First-principles data

1. Zr2Pd9Hg in P4/mmm: r²SCAN shear modulus 68 GPa, Young's modulus 179 GPa
2. Th3Ni3Sb4 in I-43d, (110) facet: r²SCAN (remark: on (110), nearest to Ni) energy of CH4's fragments side by side in r2SCAN 0.19 eV
3. ordered Ge0.5Si0.5S2 in I-4, interstitial H atom: r2SCAN, against HSE06's band edges defect's donor level, below the conduction-band bottom 1.20 eV, defect's deepest level, from the nearer band edge 1.20 eV, defect's acceptor level, above the valence-band top 2.39 eV, formation energy of interstitial H⁺ at the valence-band top -0.50 eV
4. Bi3VO7 in P-1: r²SCAN formation energy -1.77 eV/atom
5. B3C3N2 in P-6m2: r²SCAN density 2.02 g/cm³, cohesive energy 6.95 eV/atom
6. Rb7Al6Si6 in Fmmm: r2SCAN+rVV10 net magnetic moment 0.00 μB/atom
7. BaMgPF in P4/nmm: HSE06 formation energy -2.21 eV/atom
8. La2MgAl2O7 in P-42_1m: r2SCAN+U ΔSCF, scaled to measurement estimated energy of Ce³⁺'s lowest 4f-5d absorption 3.43 eV
9. Sr2PdHO2 in Immm: r2SCAN+rVV10 shear modulus 58 GPa, Young's modulus 146 GPa
10. Th3Pd2Ge4 in C2/m, (112) facet: r²SCAN surface energy 1.11 J/m2
11. CrHf2N4 in Pnma, neutral missing N atom: r²SCAN change of the net moment by a vacancy 2.66 μB
12. HgB4As4S in I-4: r2SCAN+rVV10 volume 15.4 Å³/atom